DFT results

formula  system  functional  remark  result
amorphous oxide of Ga and Zn in the atomic ratio 5:1  Ga atom (bonded to 5 O; 3.98 Å from the defect) at interstitial H (charge +1; as a hydroxyl; nearest metals Ga at 2.4 Å, Zn at 2.5 Å, Ga at 3.0 Å, Ga at 3.1 Å and Ga at 3.2 Å)  DFT (r2SCAN)  such values missed their lab check; a learned potential made the glass  ⁷¹Ga quadrupolar coupling constant C_Q 11.9 MHz; electric field gradient asymmetry parameter 0.57
amorphous multicomponent oxide with In, Ga and Zn cations in a mole ratio of 1:3:2  Ga atom (with a share of the trapped electrons; neighbours O at 1.95, 1.95 and 1.98 Å; nearest metal Zn at 2.56 Å; 1.46 Å from the defect) at an O vacancy with one H 2.6 Å away (charge -1; as H on metal; the missing O was bonded to 1 Ga and 3 Zn; the metals nearest to the vacant site are Ga at 1.5 Å, Zn at 1.7 Å, Zn at 1.8 Å, Zn at 3.0 Å and Ga at 3.3 Å)  HSE06 on r²SCAN geometries  such values missed their lab check; a learned potential made the glass; metals trap two of the electrons, and in HSE06 such forms are almost never as stable as charge +1  ⁷¹Ga quadrupolar coupling constant C_Q 18.1 MHz; electric field gradient asymmetry parameter 0.73
amorphous oxide of In and Ga in the atomic ratio 1:2  Ga atom (bonded to 4 O at 1.83 to 1.88 Å) (the lower in coupling of 2 such), defect-free quenched configuration #3  LAK on r²SCAN geometries  such values missed their lab check; a learned potential made the glass  ⁷¹Ga quadrupolar coupling constant C_Q -10.9 MHz
amorphous multicomponent oxide with In, Ga and Zn cations in a mole ratio of 5:1:3  Ga atom (bonded to 6 O at 1.88 to 2.22 Å), defect-free quenched configuration #6  r²SCAN with semicore states  such values missed their lab check; a learned potential made the glass  ⁷¹Ga quadrupolar coupling constant C_Q 21.4 MHz
amorphous Ga-Zn oxide (Ga:Zn = 1:1)  Ga atom (bonded to 4 O; 3.54 Å from the defect) at an O vacancy holding one H (charge -1; as H on metal; the missing O was bonded to 2 Ga and 1 Zn; nearest metals Zn at 1.7 Å, Ga at 1.7 Å, Ga at 2.1 Å, Zn at 3.4 Å and Ga at 3.5 Å)  HSE06 on r²SCAN geometries  such values missed their lab check; a learned potential made the glass; metals trap two of the electrons  ⁷¹Ga quadrupolar coupling constant C_Q -22.7 MHz
amorphous oxide of In and Ga in the atomic ratio 1:5  Ga atom (bonded to 4 O; to 5 O without the defect; 2.49 Å from the defect) at an O vacancy holding two H (charge +2; as one H on metal and a hydroxyl; the missing O was bonded to 3 Ga; nearest metals Ga at 1.8 Å, Ga at 2.1 Å, Ga at 2.1 Å, Ga at 3.1 Å and Ga at 3.6 Å)  LAK on r²SCAN geometries  such values missed their lab check; a learned potential made the glass  ⁷¹Ga quadrupolar coupling constant C_Q 23.0 MHz
amorphous multicomponent oxide with In, Ga and Zn cations in a mole ratio of 1:2:1  Ga atom (bonded to 4 O at 1.80 to 1.92 Å) (the higher in coupling of 2 such), defect-free quenched configuration #5  LAK on r²SCAN geometries  such values missed their lab check; a learned potential made the glass  ⁷¹Ga quadrupolar coupling constant C_Q 22.6 MHz
amorphous oxide of Ga and Zn in the atomic ratio 2:1  Ga atom (bonded to 5 O at 1.89 to 2.07 Å), defect-free quenched configuration #5  LAK on r²SCAN geometries  such values missed their lab check; a learned potential made the glass  ⁷¹Ga quadrupolar coupling constant C_Q 8.9 MHz
amorphous oxide of In and Ga in the atomic ratio 2:1  Ga atom (bonded to 4 O; to 5 O without the defect; 2.33 Å from the defect) at an O vacancy (charge +2; the missing O was bonded to 2 In and 2 Ga; nearest metals Ga at 2.3 Å, Ga at 2.3 Å, In at 2.4 Å, In at 2.4 Å and In at 3.6 Å)  DFT (r2SCAN)  such values missed their lab check; a learned potential made the glass  ⁷¹Ga quadrupolar coupling constant C_Q 19.5 MHz; electric field gradient asymmetry parameter 0.29
amorphous multicomponent oxide with In, Ga and Zn cations in a mole ratio of 1:4:1  Ga atom (bonded to 4 O at 1.81 to 1.89 Å) (the higher in coupling of 2 such), defect-free quenched configuration #8  r²SCAN with semicore states  such values missed their lab check; a learned potential made the glass  ⁷¹Ga quadrupolar coupling constant C_Q -17.9 MHz
amorphous Ga2O3  Ga atom (with a share of the trapped electrons; neighbours O at 1.88, 1.92 and 2.06 Å; nearest metal Ga at 2.54 Å; 1.38 Å from the defect) at an O vacancy holding one H (charge -1; as H on metal; the missing O was bonded to 3 Ga; nearest metals Ga at 1.4 Å, Ga at 1.5 Å, Ga at 2.6 Å, Ga at 2.8 Å and Ga at 3.4 Å)  HSE06 on r²SCAN geometries  such values missed their lab check; a learned potential made the glass; the structure isn't a minimum in HSE06; metals trap two of the electrons  ⁷¹Ga quadrupolar coupling constant C_Q 28.7 MHz; electric field gradient asymmetry parameter 0.42
amorphous multicomponent oxide with In, Ga and Zn cations in a mole ratio of 1:3:6  Ga atom (bonded to 4 O at 1.81 to 1.87 Å), defect-free quenched configuration #8  r²SCAN with semicore states  such values missed their lab check; a learned potential made the glass  ⁷¹Ga quadrupolar coupling constant C_Q 19.4 MHz
amorphous multicomponent oxide with In, Ga and Zn cations in a mole ratio of 10:1:1  Ga atom (bonded to 5 O; 3.88 Å from the defect) at interstitial H (charge +1; as a hydroxyl; nearest metals Zn at 2.5 Å, In at 2.7 Å, In at 2.8 Å, In at 2.8 Å and In at 3.4 Å)  HSE06 on r²SCAN geometries  such values missed their lab check; a learned potential made the glass  ⁷¹Ga quadrupolar coupling constant C_Q 24.9 MHz
amorphous multicomponent oxide with In, Ga and Zn cations in a mole ratio of 2:3:1  Ga atom (bonded to 5 O at 1.83 to 2.08 Å), defect-free quenched configuration #6  r²SCAN with semicore states  such values missed their lab check; a learned potential made the glass  ⁷¹Ga quadrupolar coupling constant C_Q -28.4 MHz
amorphous multicomponent oxide with In, Ga and Zn cations in a mole ratio of 1:1:4  Ga atom (bonded to 4 O; 2.88 Å from the defect) at interstitial H (charge -1; as a hydroxyl; nearest metals Zn at 2.3 Å, Zn at 2.5 Å, Zn at 2.5 Å, Zn at 2.6 Å and Ga at 2.9 Å)  DFT (r2SCAN)  such values missed their lab check; a learned potential made the glass; it may ionize in a larger cell; metals trap two of the electrons, and in HSE06 such forms are almost never as stable as charge +1; includes a lasting rearrangement of the glass  ⁷¹Ga quadrupolar coupling constant C_Q 26.8 MHz; electric field gradient asymmetry parameter 0.61
amorphous multicomponent oxide with In, Ga and Zn cations in a mole ratio of 2:1:3  Ga atom (bonded to 4 O; 3.19 Å from the defect) at interstitial H (charge -1; as a hydroxyl; nearest metals Zn at 2.1 Å, Zn at 2.3 Å, Zn at 2.4 Å, In at 2.5 Å and In at 2.7 Å)  HSE06 on r²SCAN geometries  such values missed their lab check; a learned potential made the glass; the structure isn't a minimum in HSE06; metals trap two of the electrons, and in HSE06 such forms are almost never as stable as charge +1; includes a lasting rearrangement of the glass  ⁷¹Ga quadrupolar coupling constant C_Q 13.9 MHz
low-density a-InGaZnO4 (ρ = 5.53 g/cm³)  Ga atom (neighbours O at 1.83, 1.88 and 1.94 Å; H at 1.56 Å; nearest metal Zn at 3.02 Å; 1.56 Å from the defect) at an O vacancy with one H 2.7 Å away (charge -1; as H on metal; the missing O was bonded to 1 Ga and 2 Zn; the metals nearest to the vacant site are Ga at 1.4 Å, Zn at 1.8 Å, Ga at 2.9 Å, Zn at 3.4 Å and Ga at 3.7 Å)  HSE06 on r²SCAN geometries  such values missed their lab check; a learned potential made the glass; metals trap two of the electrons, and in HSE06 such forms are almost never as stable as charge +1  ⁷¹Ga quadrupolar coupling constant C_Q 34.4 MHz; electric field gradient asymmetry parameter 0.56
amorphous In-Ga oxide (In:Ga = 3:1)  Ga atom (neighbours O at 1.82, 1.85 and 1.87 Å; H at 1.57 Å; nearest metal In at 3.24 Å; 1.57 Å from the defect) at interstitial H (charge -1; as H on metal; nearest metals Ga at 1.6 Å, In at 2.4 Å, In at 3.1 Å, In at 3.3 Å and Ga at 3.6 Å)  LAK on r²SCAN geometries  such values missed their lab check; a learned potential made the glass; usually not the lowest form at this charge; includes a lasting rearrangement of the glass  ⁷¹Ga quadrupolar coupling constant C_Q -16.4 MHz; electric field gradient asymmetry parameter 0.70